Compound & Symmetry & Case & Functional & Remark & Result \\
\hline
diamond cubic Si & Fd3̄m, no. 227 & Bi-vacancy complex, in its lowest form at each charge & hybrid DFT (HSE06) & the spin is unsure & E(-/0) - E_VBM 0.75 eV; linear pressure coefficient of ε(0/-1) − E_VBM -23 meV/GPa; linear pressure coefficient of E_CBM − ε(0/-1) 5 meV/GPa \\
Al2SbAs & P-4m2 & Rh on Al's site, an ordered alloy & hybrid DFT (HSE06) & spin-orbit coupling matters here, and is left out; less sure for a partly filled d or f shell & E(0/+) - E_VBM 0.13 eV; E_CBM - E(0/+) 1.21 eV; E(-/0) - E_VBM 1.07 eV; E_CBM - E(-/0) 0.27 eV \\